| crystal | system | functional | remark | harm. freq. [1/cm] |
|---|---|---|---|---|
| low-cristobalite SiO2(101) (single-silanol coverage: 4.9 nm⁻²) | band of the bend of OH bonded to Si (mixed with the Si-O stretch of O bonded to Hf and Si; the higher in wavenumber of 2 such; one mode per cell) at the reacting site before the step O-Hf(C5H5)(OH)2* + H2O → O-Hf(OH)3* + CpH (earlier: HfCp(NMe2)3 binds at O-H and loses NMe2 as HNMe2, then H2O replaces the grafted group's NMe2 with OH, releasing HNMe2 (twice)), cell covering 1.6 square nanometres | rev-vdW-DF2 | such values missed their lab check in r2SCAN+rVV10 | 1072 |